Simulation summary

According to PBEsol, AgCl<sub>6</sub>Ta in R-3 (at 1.5 GPa) has a minimum optical phonon frequency ω<sub>min</sub> at the Γ point (imaginary modes negative) of 52.70 cm⁻¹.